{"formula": "TiMoSe4", "sg": "P-6m2", "case": "on the lattice of WMoSe4", "xc": "PBE+D3(BJ)", "electronic DOS in a window of about ±0.2 eV centered on the Fermi energy [states/eV per atom]": 0.253}
{"formula": "Sn2PbSi", "sg": "R3m, #160", "case": "-2% [0001] uniaxial strain", "xc": "DFT-r2SCAN", "electronic DOS in a window of about ±0.2 eV centered on the Fermi energy [states/eV per atom]": 0.086, "strain energy per atom [meV atom⁻¹]": 3.303, "applied uniaxial stress (σ > 0 for tension) [GPa]": -1.605}
{"formula": "Sr2RuTiO6", "sg": "P4/mmm, #123", "case": "+1.6% equibiaxial strain in (001)", "xc": "TPSS", "electronic DOS in a window of about ±0.2 eV centered on the Fermi energy [states/eV per atom]": 0.351, "near-EF spin polarization [%]": 16.60}
{"formula": "ZrWC2", "sg": "Pmm2", "case": "-2% uniaxial strain along [001]", "xc": "WC", "electronic DOS in a window of about ±0.2 eV centered on the Fermi energy [states/eV per atom]": 0.739, "mean magnitude of the group velocity on the Fermi surface [10⁵ m/s]": 3.005}
{"formula": "HfZrTiS6", "sg": "P3m1, #156", "xc": "DFT-PBE", "electronic DOS in a window of about ±0.2 eV centered on the Fermi energy [states/eV per atom]": 0.351}
{"formula": "TaTiNb2Cu4", "sg": "P4mm", "case": "at 16 GPa", "xc": "vdW-DF2", "electronic DOS in a window of about ±0.2 eV centered on the Fermi energy [states/eV per atom]": 0.860}
{"formula": "ordered W0.5Mo0.5Ge0.5Si1.5", "sg": "Amm2, #38", "xc": "DFT-PBEsol", "electronic DOS in a window of about ±0.2 eV centered on the Fermi energy [states/eV per atom]": 0.102}
{"formula": "VWN2", "sg": "Amm2, #38", "case": "+3% [001] uniaxial strain", "xc": "DFT-PBE", "electronic DOS in a window of about ±0.2 eV centered on the Fermi energy [states/eV per atom]": 0.512}
{"formula": "Zn3Sb2", "sg": "Pn-3m", "xc": "DFT (LDA)", "remark": "doubtful", "electronic DOS in a window of about ±0.2 eV centered on the Fermi energy [states/eV per atom]": 0.186}
{"formula": "Zn2FeSi", "sg": "Fm-3m, #225", "case": "under 12 GPa pressure", "xc": "DFT-PBEsol", "electronic DOS in a window of about ±0.2 eV centered on the Fermi energy [states/eV per atom]": 0.798, "near-EF spin polarization [%]": -53.73, "maximum site-projected spin moment [μB]": 1.435}
{"formula": "Cs4Ge3S3", "sg": "Fmm2", "case": "at 1.5 GPa", "xc": "DFT-PBEsol", "electronic DOS in a window of about ±0.2 eV centered on the Fermi energy [states/eV per atom]": 0.271}
{"formula": "Y2InAs3", "sg": "P-6m2", "xc": "DFT-PBEsol", "electronic DOS in a window of about ±0.2 eV centered on the Fermi energy [states/eV per atom]": 0.216}